We ran r²SCAN+rVV10 on Pb₃Sn (space group P6₃/m, #176) and found that its magnetic moment is 0.00 μB per atom.
We ran r²SCAN+rVV10, from the optical spectrum on Tl₃Ta₂O₆ (space group P6₃/mcm, #193) and found that its plasma frequency of the conduction electrons is 5.01 eV.